DFT results

## α-cristobalite SiO2(101) slab with single (Q3) silanols at a coverage of 4.9 nm⁻², C atom (in C5H13OSi; bonded to 3 H and Si; one of 2 alike) of the adsorbed product of the step O-SiMe2(NMe2)* + iPrOH → O-SiMe2(OiPr)* + HNMe2 (earlier: SiMe2(NMe2)2 binds at O-H and loses NMe2 as HNMe2), coverage 0.61 per nm²
r2SCAN ΔSCF on r2SCAN+rVV10 geometries results
remark: its lab check passed, but had no case like this; the product may have lower forms
core-level C 1s binding energy (from the vacuum level of the adsorbate-free surface, calibrated to one measured line): 290.12 eV

## (2×2)-O/Ru(0001) (0.25 ML, hcp hollow), C atom (bonded to 2 H, C and Ga; one of 3 alike) of intact adsorbed GaEt3, coverage 0.99 per nm²
RPBE ΔSCF on r2SCAN+rVV10 geometries results
remark: its lab check passed, but had no case like this; at best metastable, as a reacted form is lower
core-level C 1s binding energy (from the Fermi level, calibrated to one measured line): 283.26 eV

## hydroxylated α-Al2O3(0001) (15.3 bridging OH/nm²), C atom (in C10H14IrO4; bonded to H and 2 C; C-C 1.39 to 1.42 Å) of the adsorbed product of the step O-H* + Ir(acac)3 → O-Ir(acac)2* + Hacac, coverage 0.73 per nm²
r2SCAN ΔSCF on r2SCAN+rVV10 geometries results
remark: its lab check passed, but had no case like this; the product may have lower forms
core-level C 1s binding energy (from the vacuum level of the adsorbate-free surface, calibrated to one measured line): 287.99 eV

## amorphous HfO2 with 6.7 OH groups/nm², C atom (bonded to O and 2 C) of intact adsorbed hexafluoroacetylacetone (enol), coverage 0.84 per nm²
r2SCAN ΔSCF on r2SCAN+rVV10 geometries results
remark: its lab check passed, but had no case like this; one small patch, and a learned potential made the glass; at best metastable, as a reacted form is lower; a bond of the surface opens
core-level C 1s binding energy (from the vacuum level of the adsorbate-free surface, calibrated to one measured line): 291.87 eV